single Mo adatom at a close-packed step on Mo(110) / r2SCAN+rVV10 (remark: the slab's magnetism may be an artefact) / E(step foot) − E(terrace): -0.592 eV
single Cu adatom at an A-type step on Cu(111) with Bi in every other edge site / DFT-PBEsol (remark: the adatom is metastable, as it's lower once it enters or rearranges the surface; the added element's arrangement is assumed) / E(step foot) − E(terrace): -0.509 eV
a single Ir adatom at an A step (with a square microfacet), with Zn in every second site of its edge, of Ir(111) / r2SCAN+rVV10 (remark: the adatom is metastable, as it's lower once it enters or rearranges the surface; the added element's arrangement is assumed) / E(step foot) − E(terrace): -1.501 eV
a single Rh adatom at an A step (with a square microfacet), with Ni in every second site of its edge, of Rh(111) / r2SCAN+rVV10 (remark: the slab's magnetism may be an artefact; the added element's arrangement is assumed) / E(step foot) − E(terrace): -1.171 eV